Relaxed structures from a DFT study of interstitial Be at the Ga core of the 30° Shockley partial in GaSb (F-43m)

They can include metastable forms and reference structures, such as a clean host or a free molecule. Learned potentials proposed many of the starting structures, and made any amorphous part.

The defect in the perfect supercell (BeGa288Sb288), relaxed in r2SCAN:
577
Lattice="22.5373 -21.2484 0 22.5373 21.2484 0 0 0 17.3492" pbc="T T T"
Sb 22.537 -18.593 0.002
Ga 25.041 -17.707 0.002
Sb 17.529 -15.052 0.002
Sb 25.043 -15.051 0.003
Ga 20.033 -14.166 0.003
Ga 27.547 -14.166 0.004
Sb 12.521 -11.507 0.002
Sb 20.033 -11.51 0.002
Sb 27.548 -11.51 0.004
Ga 15.025 -10.623 0.002
Ga 22.536 -10.625 0.003
Ga 30.053 -10.623 0.012
Sb 15.025 -7.967 0.002
Sb 22.532 -7.969 0.005
Sb 30.066 -7.968 0.015
Ga 10.017 -7.082 0.001
Ga 17.529 -7.082 0.002
Ga 25.034 -7.083 0.009
Sb 10.017 -4.426 0.001
Sb 17.529 -4.426 0.002
Sb 25.039 -4.427 0.004
Sb 32.561 -4.432 0.014
Sb 40.066 -4.438 0.021
Ga 5.008 -3.541 0.001
Ga 12.52 -3.541 0.001
Ga 20.033 -3.541 0.002
Ga 27.543 -3.54 0.01
Sb 5.008 -0.885 0.001
Sb 12.521 -0.885 0.002
Sb 20.034 -0.886 0.002
Sb 27.545 -0.884 0.004
Sb 35.063 -0.899 0.014
Sb 42.57 -0.889 0.003
Ga -0.002 -0.001 0.002
Ga 7.512 0.001 0.002
Ga 15.025 0 0.002
Ga 22.537 0 0.002
Ga 30.049 0.004 0.01
Ga 37.563 -0.002 0.011
Sb 7.513 2.656 0.002
Sb 15.025 2.656 0.003
Sb 22.538 2.656 0.001
Sb 30.049 2.66 0.004
Sb 37.563 2.655 0.004
Ga 10.017 3.543 0.003
Ga 17.529 3.542 0.002
Ga 25.041 3.542 0.002
Ga 40.067 3.541 0.003
Ga 32.551 3.551 0.009
Sb 10.02 6.199 0.004
Sb 17.53 6.197 0.004
Sb 25.042 6.198 0.001
Sb 32.553 6.204 0.004
Ga 12.524 7.088 0.006
Ga 20.033 7.085 0.002
Ga 27.545 7.084 0.001
Ga 35.059 7.086 0.002
Sb 12.531 9.743 0.022
Sb 20.032 9.74 0.004
Sb 27.546 9.74 0.001
Ga 22.536 10.624 0.002
Ga 30.05 10.625 0.001
Ga 15.03 10.659 0.024
Sb 22.538 13.28 0.003
Sb 30.05 13.281 0.001
Ga 17.499 14.15 0.024
Ga 25.041 14.166 0.001
Sb 25.041 16.822 0.001
Ga 20.029 17.703 0.005
Ga 32.577 -7.089 0.088
Ga 35.072 -3.559 0.087
Sb 14.995 13.302 0.222
Ga 21.282 -17.711 2.17
Sb 21.284 -15.054 2.17
Sb 28.805 -15.045 2.171
Ga 16.277 -14.165 2.171
Ga 23.788 -14.167 2.171
Sb 16.277 -11.509 2.17
Sb 23.79 -11.511 2.171
Sb 31.322 -11.494 2.173
Ga 11.268 -10.623 2.171
Ga 18.781 -10.624 2.171
Ga 26.294 -10.625 2.172
Ga 33.815 -10.561 2.174
Sb 11.268 -7.967 2.17
Sb 18.779 -7.968 2.171
Sb 26.294 -7.969 2.172
Sb 33.973 -7.915 2.181
Ga 13.772 -7.082 2.17
Ga 21.282 -7.083 2.173
Ga 28.799 -7.085 2.175
Be 36.308 -7.08 2.193
Sb 36.316 -4.601 2.179
Sb 6.26 -4.426 2.169
Sb 13.773 -4.426 2.17
Sb 21.284 -4.427 2.171
Sb 28.801 -4.428 2.173
Ga 38.759 -3.57 2.173
Ga 8.764 -3.541 2.17
Ga 16.276 -3.541 2.17
Ga 23.788 -3.54 2.173
Ga 31.306 -3.544 2.179
Sb 1.253 -0.885 2.17
Sb 8.765 -0.885 2.17
Sb 16.277 -0.886 2.17
Sb 23.789 -0.885 2.171
Sb 31.304 -0.887 2.173
Sb 38.806 -0.909 2.172
Ga 3.756 0.002 2.17
Ga 11.268 0.001 2.17
Ga 18.781 -0.001 2.17
Ga 26.293 0.002 2.172
Ga 33.808 0.001 2.176
Ga 41.308 -0.012 2.17
Sb 41.315 2.647 2.17
Sb 3.759 2.658 2.17
Sb 11.27 2.656 2.171
Sb 18.782 2.654 2.17
Sb 26.293 2.657 2.171
Sb 33.806 2.657 2.172
Ga 6.263 3.547 2.17
Ga 13.773 3.543 2.171
Ga 21.285 3.542 2.17
Ga 28.796 3.544 2.172
Ga 36.31 3.542 2.171
Sb 13.775 6.197 2.172
Sb 21.286 6.197 2.17
Sb 28.797 6.2 2.171
Sb 36.31 6.198 2.17
Ga 8.772 7.097 2.171
Ga 16.28 7.084 2.174
Ga 23.789 7.083 2.169
Ga 31.3 7.087 2.172
Sb 16.275 9.735 2.181
Sb 23.79 9.739 2.17
Sb 31.301 9.742 2.171
Ga 18.775 10.628 2.171
Ga 26.293 10.625 2.169
Sb 18.784 13.284 2.18
Sb 26.295 13.28 2.169
Ga 21.285 14.163 2.173
Ga 28.798 14.167 2.169
Sb 21.286 16.82 2.172
Ga 23.788 17.707 2.17
Sb 14.952 13.332 4.197
Sb 22.537 -18.594 4.338
Ga 25.041 -17.707 4.338
Sb 17.53 -15.052 4.338
Sb 25.043 -15.051 4.338
Ga 20.033 -14.166 4.338
Ga 27.547 -14.164 4.338
Sb 12.521 -11.508 4.339
Sb 20.034 -11.51 4.339
Sb 27.55 -11.509 4.339
Ga 15.025 -10.624 4.339
Ga 22.537 -10.624 4.339
Ga 30.053 -10.62 4.335
Sb 15.023 -7.968 4.339
Sb 22.537 -7.969 4.34
Sb 30.074 -7.966 4.33
Ga 10.016 -7.082 4.338
Ga 17.526 -7.082 4.339
Ga 25.041 -7.083 4.338
Ga 32.59 -7.097 4.29
Sb 10.016 -4.426 4.339
Sb 17.528 -4.427 4.339
Sb 25.041 -4.427 4.34
Sb 32.569 -4.436 4.336
Sb 40.061 -4.437 4.327
Ga 35.085 -3.569 4.288
Ga 5.009 -3.541 4.338
Ga 12.52 -3.541 4.339
Ga 20.032 -3.541 4.339
Ga 27.545 -3.541 4.338
Sb 5.009 -0.885 4.338
Sb 12.521 -0.885 4.339
Sb 20.033 -0.885 4.339
Sb 27.546 -0.885 4.339
Sb 35.064 -0.907 4.33
Sb 42.569 -0.89 4.337
Ga -0.003 -0.002 4.338
Ga 7.512 0.001 4.338
Ga 15.025 0 4.339
Ga 22.536 0.001 4.339
Ga 30.05 0.002 4.338
Ga 37.56 -0.003 4.333
Sb 7.514 2.657 4.338
Sb 15.026 2.655 4.338
Sb 22.537 2.656 4.339
Sb 30.05 2.657 4.339
Sb 37.563 2.653 4.338
Ga 10.017 3.545 4.338
Ga 17.531 3.537 4.339
Ga 25.04 3.543 4.339
Ga 32.554 3.543 4.338
Ga 40.066 3.54 4.337
Sb 10.02 6.201 4.338
Sb 17.533 6.19 4.337
Sb 25.041 6.198 4.338
Sb 32.554 6.199 4.339
Ga 12.522 7.094 4.337
Ga 20.034 7.083 4.338
Ga 27.544 7.085 4.339
Ga 35.058 7.084 4.338
Sb 12.53 9.747 4.327
Sb 20.034 9.738 4.336
Sb 27.545 9.74 4.338
Ga 22.537 10.623 4.338
Ga 30.049 10.627 4.338
Ga 15.021 10.684 4.329
Sb 22.545 13.279 4.336
Sb 30.049 13.282 4.339
Ga 17.471 14.15 4.329
Ga 25.046 14.166 4.338
Sb 25.043 16.822 4.337
Ga 20.024 17.702 4.337
Ga 36.332 -7.098 6.429
Ga 21.286 -17.707 6.506
Sb 21.287 -15.051 6.507
Sb 28.799 -15.051 6.507
Ga 16.277 -14.165 6.506
Ga 23.791 -14.166 6.506
Sb 16.277 -11.51 6.507
Sb 23.791 -11.51 6.507
Sb 31.307 -11.508 6.503
Ga 11.268 -10.623 6.507
Ga 18.781 -10.624 6.507
Ga 26.295 -10.624 6.505
Sb 11.268 -7.967 6.507
Sb 18.779 -7.968 6.507
Sb 26.299 -7.968 6.503
Sb 33.817 -7.965 6.488
Ga 13.772 -7.082 6.508
Ga 21.282 -7.082 6.506
Ga 28.807 -7.083 6.492
Sb 6.26 -4.426 6.507
Sb 13.772 -4.426 6.508
Sb 21.284 -4.427 6.508
Sb 28.8 -4.427 6.504
Sb 36.312 -4.437 6.487
Ga 8.764 -3.541 6.507
Ga 16.276 -3.541 6.508
Ga 23.788 -3.541 6.506
Ga 31.304 -3.542 6.489
Ga 38.813 -3.547 6.493
Sb 1.252 -0.886 6.506
Sb 8.764 -0.885 6.507
Sb 16.277 -0.886 6.508
Sb 23.789 -0.885 6.507
Sb 31.304 -0.886 6.504
Sb 38.815 -0.889 6.502
Ga 3.756 0 6.506
Ga 11.268 0.001 6.507
Ga 18.781 -0.001 6.509
Ga 26.293 0.001 6.506
Ga 33.81 -0.007 6.492
Ga 41.318 -0.001 6.504
Sb 3.757 2.656 6.506
Sb 11.269 2.657 6.506
Sb 18.782 2.654 6.508
Sb 26.293 2.657 6.507
Sb 33.808 2.652 6.503
Sb 41.319 2.655 6.506
Ga 6.261 3.542 6.507
Ga 13.774 3.542 6.506
Ga 21.285 3.541 6.508
Ga 28.796 3.544 6.506
Ga 36.31 3.541 6.504
Sb 13.775 6.197 6.502
Sb 21.286 6.197 6.507
Sb 28.797 6.199 6.507
Sb 36.31 6.197 6.506
Ga 8.766 7.084 6.505
Ga 16.278 7.087 6.497
Ga 23.789 7.083 6.508
Ga 31.3 7.087 6.505
Sb 16.277 9.741 6.48
Sb 23.79 9.738 6.507
Sb 31.301 9.742 6.506
Ga 11.274 10.628 6.493
Ga 18.78 10.625 6.503
Ga 26.293 10.624 6.507
Sb 18.778 13.28 6.48
Sb 26.295 13.28 6.508
Ga 21.282 14.164 6.496
Ga 28.798 14.166 6.508
Sb 21.286 16.82 6.502
Ga 23.789 17.706 6.505
Ga 32.546 -7.079 8.638
Ga 35.052 -3.534 8.638
Sb 15.067 13.25 8.584
Sb 22.538 -18.593 8.675
Ga 25.042 -17.707 8.675
Sb 17.53 -15.05 8.675
Sb 25.042 -15.052 8.676
Ga 20.034 -14.165 8.675
Ga 27.546 -14.167 8.675
Sb 12.521 -11.508 8.676
Sb 20.033 -11.51 8.676
Sb 27.546 -11.511 8.675
Ga 15.025 -10.623 8.676
Ga 22.537 -10.625 8.675
Ga 30.051 -10.628 8.669
Sb 15.025 -7.967 8.676
Sb 22.534 -7.969 8.673
Sb 30.046 -7.971 8.67
Ga 10.016 -7.082 8.677
Ga 17.529 -7.082 8.677
Ga 25.037 -7.083 8.667
Sb 10.016 -4.426 8.676
Sb 17.529 -4.426 8.677
Sb 25.04 -4.427 8.675
Sb 32.552 -4.425 8.664
Sb 40.073 -4.429 8.662
Ga 5.008 -3.542 8.675
Ga 12.52 -3.541 8.676
Ga 20.033 -3.541 8.677
Ga 27.543 -3.541 8.669
Sb 5.008 -0.886 8.675
Sb 12.52 -0.885 8.676
Sb 20.033 -0.885 8.678
Sb 27.546 -0.885 8.675
Sb 35.06 -0.88 8.67
Sb 42.572 -0.886 8.673
Ga 0.001 0 8.675
Ga 7.512 -0.001 8.675
Ga 15.025 0 8.676
Ga 22.537 0 8.677
Ga 30.049 0.004 8.669
Ga 37.567 0.002 8.668
Sb 7.513 2.655 8.675
Sb 15.025 2.656 8.675
Sb 22.537 2.656 8.677
Sb 30.05 2.659 8.674
Sb 37.564 2.658 8.674
Ga 10.017 3.54 8.675
Ga 17.529 3.544 8.675
Ga 25.041 3.542 8.677
Ga 32.553 3.548 8.666
Ga 40.068 3.542 8.674
Sb 10.018 6.196 8.674
Sb 17.528 6.2 8.669
Sb 25.041 6.197 8.677
Sb 32.554 6.202 8.673
Ga 12.523 7.077 8.672
Ga 20.033 7.083 8.675
Ga 27.545 7.084 8.676
Ga 35.059 7.085 8.674
Sb 12.525 9.733 8.663
Sb 20.034 9.738 8.671
Sb 27.546 9.739 8.676
Ga 15.037 10.598 8.659
Ga 22.537 10.624 8.675
Ga 30.049 10.625 8.676
Sb 22.534 13.28 8.668
Sb 30.049 13.28 8.677
Ga 17.558 14.163 8.658
Ga 25.038 14.165 8.674
Sb 25.041 16.821 8.674
Ga 20.039 17.706 8.672
Ga 36.37 -7.125 10.748
Ga 21.288 -17.706 10.844
Sb 21.286 -15.05 10.844
Sb 28.796 -15.055 10.845
Ga 16.279 -14.163 10.844
Ga 23.79 -14.167 10.844
Sb 16.278 -11.508 10.844
Sb 23.789 -11.511 10.844
Sb 31.296 -11.517 10.843
Ga 11.269 -10.623 10.845
Ga 18.782 -10.623 10.845
Ga 26.293 -10.627 10.842
Sb 11.269 -7.968 10.845
Sb 18.783 -7.967 10.845
Sb 26.279 -7.971 10.839
Sb 33.79 -7.994 10.813
Ga 13.773 -7.082 10.845
Ga 21.287 -7.083 10.845
Ga 28.776 -7.082 10.825
Sb 6.259 -4.427 10.844
Sb 13.773 -4.426 10.845
Sb 21.286 -4.427 10.845
Sb 28.79 -4.427 10.843
Sb 36.33 -4.403 10.812
Ga 8.763 -3.542 10.845
Ga 16.277 -3.541 10.845
Ga 23.79 -3.541 10.845
Ga 31.288 -3.531 10.818
Ga 38.849 -3.532 10.838
Sb 1.252 -0.886 10.844
Sb 8.764 -0.886 10.844
Sb 16.277 -0.885 10.845
Sb 23.79 -0.886 10.845
Sb 31.3 -0.876 10.843
Sb 38.819 -0.877 10.841
Ga 3.756 -0.001 10.844
Ga 11.268 -0.001 10.845
Ga 18.78 0.003 10.846
Ga 26.294 0 10.844
Ga 33.798 0.022 10.825
Ga 41.326 0.004 10.843
Sb 3.756 2.655 10.844
Sb 11.269 2.655 10.845
Sb 18.78 2.659 10.845
Sb 26.294 2.656 10.845
Sb 33.804 2.673 10.838
Sb 41.321 2.659 10.844
Ga 6.26 3.538 10.844
Ga 13.773 3.539 10.844
Ga 21.285 3.542 10.845
Ga 28.798 3.543 10.844
Ga 36.313 3.546 10.842
Sb 13.774 6.194 10.843
Sb 21.285 6.198 10.844
Sb 28.798 6.198 10.845
Sb 36.312 6.201 10.844
Ga 8.764 7.074 10.844
Ga 16.28 7.076 10.843
Ga 23.789 7.084 10.845
Ga 31.303 7.082 10.844
Sb 16.283 9.733 10.838
Sb 23.789 9.74 10.844
Sb 31.302 9.739 10.844
Ga 11.271 10.588 10.839
Ga 18.787 10.62 10.843
Ga 26.293 10.625 10.844
Sb 18.788 13.277 10.838
Sb 26.289 13.281 10.845
Ga 21.292 14.165 10.842
Ga 28.794 14.166 10.845
Sb 21.288 16.821 10.842
Ga 23.791 17.706 10.843
Sb 22.536 -18.594 13.013
Ga 25.04 -17.711 13.013
Sb 25.037 -15.056 13.014
Sb 17.533 -15.044 13.013
Ga 20.037 -14.162 13.014
Ga 27.541 -14.177 13.014
Sb 12.521 -11.508 13.014
Sb 20.035 -11.507 13.014
Sb 27.534 -11.522 13.015
Ga 30.039 -10.654 13.017
Ga 15.026 -10.623 13.013
Ga 22.54 -10.623 13.014
Sb 15.025 -7.967 13.013
Sb 22.539 -7.968 13.015
Sb 29.964 -8 13.016
Ga 10.016 -7.082 13.013
Ga 17.529 -7.082 13.013
Ga 25.043 -7.082 13.017
Ga 32.455 -7.124 13.021
Sb 10.016 -4.426 13.013
Sb 17.529 -4.426 13.014
Sb 25.041 -4.426 13.015
Sb 32.519 -4.402 13.016
Sb 40.076 -4.424 13.014
Ga 5.008 -3.542 13.013
Ga 12.52 -3.541 13.013
Ga 20.033 -3.541 13.013
Ga 27.544 -3.54 13.016
Ga 35.064 -3.432 13.02
Sb 5.007 -0.886 13.013
Sb 12.521 -0.885 13.014
Sb 20.033 -0.885 13.013
Sb 27.546 -0.884 13.015
Sb 42.572 -0.885 13.013
Sb 35.06 -0.793 13.015
Ga 0.002 -0.001 13.013
Ga 7.512 -0.001 13.013
Ga 15.025 0 13.014
Ga 22.538 0.001 13.013
Ga 30.048 0.003 13.016
Ga 37.587 0.022 13.015
Sb 7.512 2.655 13.014
Sb 15.025 2.656 13.014
Sb 22.537 2.656 13.013
Sb 30.05 2.658 13.014
Sb 37.571 2.673 13.014
Ga 10.017 3.538 13.014
Ga 17.528 3.545 13.016
Ga 25.041 3.542 13.013
Ga 32.554 3.542 13.016
Ga 40.075 3.551 13.014
Sb 10.016 6.194 13.014
Sb 17.528 6.201 13.018
Sb 25.041 6.198 13.013
Sb 32.555 6.198 13.015
Ga 12.523 7.072 13.014
Ga 20.033 7.082 13.014
Ga 27.545 7.084 13.013
Ga 35.059 7.084 13.013
Sb 12.521 9.728 13.015
Sb 20.034 9.738 13.015
Sb 27.546 9.739 13.013
Ga 15.032 10.586 13.017
Ga 22.538 10.624 13.014
Ga 30.049 10.625 13.012
Sb 15.063 13.253 13.028
Sb 22.532 13.28 13.017
Sb 30.049 13.281 13.013
Ga 17.566 14.171 13.017
Ga 25.038 14.165 13.015
Sb 25.041 16.821 13.013
Ga 20.044 17.709 13.014
Ga 35.087 -6.217 13.056
Ga 21.287 -17.707 15.183
Sb 21.286 -15.051 15.183
Sb 28.797 -15.054 15.184
Ga 16.278 -14.164 15.183
Ga 23.79 -14.167 15.184
Sb 16.278 -11.508 15.183
Sb 23.789 -11.511 15.184
Sb 31.299 -11.514 15.188
Ga 11.269 -10.623 15.182
Ga 18.782 -10.623 15.183
Ga 26.293 -10.627 15.187
Sb 11.269 -7.967 15.181
Sb 18.781 -7.968 15.182
Sb 26.286 -7.97 15.192
Sb 33.794 -7.99 15.231
Ga 13.773 -7.082 15.182
Ga 21.285 -7.082 15.183
Ga 28.786 -7.082 15.212
Sb 6.26 -4.427 15.182
Sb 13.773 -4.426 15.182
Sb 21.285 -4.427 15.182
Sb 28.792 -4.427 15.187
Sb 36.327 -4.406 15.23
Ga 8.764 -3.541 15.182
Ga 16.277 -3.541 15.182
Ga 23.789 -3.541 15.184
Ga 31.291 -3.532 15.218
Ga 38.848 -3.537 15.194
Sb 1.251 -0.887 15.183
Sb 8.764 -0.885 15.182
Sb 16.277 -0.885 15.182
Sb 23.79 -0.885 15.182
Sb 31.301 -0.878 15.187
Sb 38.817 -0.881 15.187
Ga 3.755 -0.001 15.182
Ga 11.268 0.001 15.182
Ga 18.781 0 15.182
Ga 26.293 0.001 15.184
Ga 33.802 0.013 15.212
Ga 41.323 0.002 15.184
Sb 3.756 2.654 15.183
Sb 11.269 2.656 15.184
Sb 18.782 2.656 15.182
Sb 26.294 2.657 15.182
Sb 33.805 2.666 15.192
Sb 41.32 2.658 15.183
Ga 6.26 3.539 15.183
Ga 13.774 3.542 15.183
Ga 21.285 3.542 15.182
Ga 28.797 3.543 15.184
Ga 36.313 3.545 15.186
Sb 13.774 6.198 15.187
Sb 21.286 6.198 15.183
Sb 28.798 6.199 15.182
Sb 36.311 6.2 15.183
Ga 8.765 7.078 15.185
Ga 16.276 7.09 15.19
Ga 23.789 7.083 15.182
Ga 31.302 7.085 15.183
Sb 16.275 9.748 15.205
Sb 23.79 9.739 15.183
Sb 31.302 9.741 15.181
Ga 11.277 10.592 15.194
Ga 18.782 10.624 15.182
Ga 26.293 10.625 15.182
Sb 18.772 13.279 15.204
Sb 26.293 13.28 15.182
Ga 21.278 14.165 15.189
Ga 28.797 14.166 15.181
Sb 21.285 16.82 15.186
Ga 23.789 17.706 15.182
Ga 36.397 -7.142 15.339
